Computed values

| Formula | Space group | System | Method | Remark | Q at fixed vacancy concentration [eV] |
|---|---|---|---|---|---|
| NiAl | Pm-3m | Cr migration by the vacancy mechanism, on Al's site, paired with a vacancy of Al | optB86b-vdW on r2SCAN geometries | the same calculation in r2SCAN missed its lab check | 2.15 |
| RhAl | Pm-3m | Co migration by the vacancy mechanism, on Al's site, paired with a vacancy of Al | r2SCAN | this method missed its lab check | 2.58 |
| hexagonal B<sub>2</sub>Zr | P6/mmm | vacancy-mediated migration of K, on the Zr sublattice, in a pair with one Zr vacancy | RPBE on r2SCAN geometries | the same calculation in r2SCAN missed its lab check; may not be converged with the cell's size | 5.18 |
| cubic AlMo<sub>3</sub> | Pm-3n | vacancy-mediated migration of Mg, on the Mo sublattice, in a pair with one Mo vacancy | PBEsol on r2SCAN geometries | the same calculation in r2SCAN missed its lab check; an upper bound | 2.74 |